Task: estimate the r²SCAN+rVV10 result for 4H-SiC(11-20) with 11.2 H per nm² adsorbed onto the initially bare surface (1.07 nm² surface cell) (remark: from a provisional projection).
Answer: mean ICOHP of the intact back bonds to Si before the modification (surface C bonded to 1 H of the added atoms) -8.58 eV and mean ICOHP of the intact back bonds to Si after the modification (surface C bonded to 1 H of the added atoms) -7.22 eV

Task: estimate the r²SCAN+rVV10 result for the Si(111) surface, reconstructed (2×2) with adatoms and rest atoms and initially bare, after adsorbing 5.9 HBr per square nanometre (1.53 nm² surface cell) (remark: a rebuilt layer, which a real surface needn't reach; from a provisional projection).
Answer: mean ICOHP of the intact back bonds to Si before the modification (surface Si bonded to 1 H of the added atoms) -5.18 eV and mean ICOHP of the intact back bonds to Si after the modification (surface Si bonded to 1 H of the added atoms) -5.55 eV

Q: What does r²SCAN+rVV10 give for α-quartz SiO2(0001) with 9.7 F per nm², after adsorbing 4.2 HF per nm² (1.44 nm² cell) (remark: a rebuilt layer, which a real surface needn't reach; from a provisional projection)?
A: The mean ICOHP of the intact back bonds to Si before the modification (lifted surface O bonded to 1 H of the added atoms) is -9.05 eV and the mean ICOHP of the intact back bonds to Si after the modification (lifted surface O bonded to 1 H of the added atoms) is -9.54 eV.